According to DFT (r2SCAN), Ag$_2$ZnPbTe$_4$ [#121] (at 4 GPa) has a lowest ω$_{opt}$(Γ) (< 0 if imaginary) of 17.42 cm-1.
At the DFT (r2SCAN) level, TlCu$_2$Bi [#59] shows a lowest ω$_{opt}$(Γ) (< 0 if imaginary) of 37.88 cm-1.
At the hybrid DFT (HSE06) level, beta-tin (+1.6% biaxial strain in (100), no Poisson relaxation) shows a lowest ω$_{opt}$(Γ) (< 0 if imaginary) of 46.13 cm-1.
At the GAM level, Li$_3$TaO$_4$ (lithium orthotantalate) [#121] shows a lowest ω$_{opt}$(Γ) (< 0 if imaginary) of 246.0 cm-1, a mean high-frequency relative permittivity of 2.940, a n$_∞$ (orientational average) of 1.715 and a Δn (n$_e$ − n$_o$) of -0.010.
According to HSE06+D3(BJ), Ga$_6$Se$_5$S [#156] (at 6 GPa) has a lowest ω$_{opt}$(Γ) (< 0 if imaginary) of 32.07 cm-1.
According to BEEF-vdW, PbSnSe$_2$ [#123] ((001) in-plane biaxial strain of +1.6%) has a lowest ω$_{opt}$(Γ) (< 0 if imaginary) of -74.77 cm-1.
According to DFT (r2SCAN), YFe$_2$S$_3$ [#164] (remark: not the ground state) has a lowest ω$_{opt}$(Γ) (< 0 if imaginary) of -337.6 cm-1.
According to hybrid DFT (HSE06), NbWSi$_2$C$_4$ [#156] has a lowest ω$_{opt}$(Γ) (< 0 if imaginary) of 84.43 cm-1.
According to DFT (LDA), Li$_2$PtH$_6$ (lithium hexahydridoplatinate(IV)) [#225] has a lowest ω$_{opt}$(Γ) (< 0 if imaginary) of 205.5 cm-1, a mean high-frequency relative permittivity of 4.689, a n$_∞$ (orientational average) of 2.166 and a Δn (n$_e$ − n$_o$) of 0.000.
According to SG4, K$_2$SnF$_6$ (potassium hexafluorostannate) [#162] has a lowest ω$_{opt}$(Γ) (< 0 if imaginary) of -28.88 cm-1, a mean high-frequency relative permittivity of 1.936, a n$_∞$ (orientational average) of 1.391 and a Δn (n$_e$ − n$_o$) of -0.004.
At the DFT (r2SCAN) level, Al$_3$BN$_2$P$_2$ [#115] (at 8 GPa) shows a lowest ω$_{opt}$(Γ) (< 0 if imaginary) of 176.6 cm-1.
According to PET-OMat-S (machine-learned potential), KCuC$_2$ [#131] has a lowest ω$_{opt}$(Γ) (< 0 if imaginary) of -45.60 cm-1.
According to DFT (PBEsol), Nb$_4$Co$_3$Ir [#139] (uniaxial strain ∥ [110]: -4.5%) has a lowest ω$_{opt}$(Γ) (< 0 if imaginary) of 49.57 cm-1.
According to PET-OMAD-S (machine-learned potential), LaAu$_3$B [#221] has a lowest ω$_{opt}$(Γ) (< 0 if imaginary) of -76.92 cm-1.
At the r²SCAN+D3(BJ) level, aluminium chloride [No. 148] (at 1.5 GPa) shows a lowest ω$_{opt}$(Γ) (< 0 if imaginary) of 127.9 cm-1.
According to hybrid DFT (HSE06), hexagonal close-packed ruthenium (uniaxial strain ∥ [1$\bar{1}$00]: +1%) has a lowest ω$_{opt}$(Γ) (< 0 if imaginary) of 210.9 cm-1.
According to DFT (PBEsol), HfV$_2$N [#129] has a lowest ω$_{opt}$(Γ) (< 0 if imaginary) of 88.79 cm-1.
According to DFT (r2SCAN), YSn$_2$N$_3$ [#164] has a lowest ω$_{opt}$(Γ) (< 0 if imaginary) of -545.2 cm-1.
At the DFT (PBEsol) level, HgMgSe$_2$ [#26] shows a lowest ω$_{opt}$(Γ) (< 0 if imaginary) of 20.40 cm-1.
According to DFT (PBEsol), Y$_5$SbBi$_4$ [#71] has a lowest ω$_{opt}$(Γ) (< 0 if imaginary) of 40.29 cm-1.
At the DFT (PBEsol) level, Ir2MnGa [P4/mmm] shows a lowest ω$_{opt}$(Γ) (< 0 if imaginary) of 100.2 cm-1.
According to SevenNet-l3i5 (machine-learned potential), HfMoSi$_2$C$_4$ [#156] ((0001) in-plane biaxial strain of +1%) has a lowest ω$_{opt}$(Γ) (< 0 if imaginary) of 58.30 cm-1.
At the DFT (PBEsol) level, Cu$_3$Al [#139] (in the unit cell of Co$_3$Al) shows a lowest ω$_{opt}$(Γ) (< 0 if imaginary) of 199.1 cm-1.
At the PET-OMat-S (machine-learned potential) level, L12 CrPt$_3$ ((001) in-plane biaxial strain of -0.75%) shows a lowest ω$_{opt}$(Γ) (< 0 if imaginary) of 109.5 cm-1.
At the DFT (PBEsol) level, SrCaSe$_4$ [#13] (remark: doubtful: this method may have relaxed the cell to another structure than the given one) shows a lowest ω$_{opt}$(Γ) (< 0 if imaginary) of 34.63 cm-1.
At the DFT (PBEsol) level, WTiZrSnS$_8$ [#2] shows a lowest ω$_{opt}$(Γ) (< 0 if imaginary) of 45.82 cm-1.
According to MACE-MPA-0 (machine-learned potential), BaInGaTe$_4$ [#111] has a lowest ω$_{opt}$(Γ) (< 0 if imaginary) of 30.00 cm-1.
According to PET-OMat-S+D3(BJ) (machine-learned potential), As$_2$Se$_3$ (arsenic triselenide) [#12] has a lowest ω$_{opt}$(Γ) (< 0 if imaginary) of 57.32 cm-1.
According to DFT (PBEsol), V$_2$Sn [#139] (at 3 GPa) has a lowest ω$_{opt}$(Γ) (< 0 if imaginary) of 186.9 cm-1.
According to hybrid DFT (HSE06), VPd [Pmma] (-0.75% uniaxial strain along [100]) has a lowest ω$_{opt}$(Γ) (< 0 if imaginary) of -231.0 cm-1.
According to DFT (r2SCAN), Ni$_2$VPO$_7$ [#8] has a lowest ω$_{opt}$(Γ) (< 0 if imaginary) of 132.1 cm-1.
At the PET-OMat-S (machine-learned potential) level, Rb$_3$VSe$_4$ [#217] shows a lowest ω$_{opt}$(Γ) (< 0 if imaginary) of 36.10 cm-1.